Calculated properties

* TaWMo (space group P3m1): optB88-vdW DOS near EF (about ±0.2 eV) 0.484 states/eV per atom, avg. Fermi velocity vF 7.218 10⁵ m/s
* D022 TaGa3, on the lattice of TaAl3: DFT (PBE) DOS near EF (about ±0.2 eV) 0.220 states/eV per atom
* Ge2SiC (space group P-4m2), -3% biaxial strain in the (001) plane: DFT-LDA DOS near EF (about ±0.2 eV) 0.087 states/eV per atom
* fcc Ag, at 10 GPa: DFT (PBEsol) DOS near EF (about ±0.2 eV) 0.251 states/eV per atom, avg. Fermi velocity vF 14.52 10⁵ m/s, unscreened plasma energy averaged over polarisation directions 9.477 eV, orientation-averaged ρλ product 8.023 10⁻¹⁶ Ω m² [experimental value: Ag (Fm-3m) at ambient pressure: plasma energy = 9.1 eV (Drude model parameter)]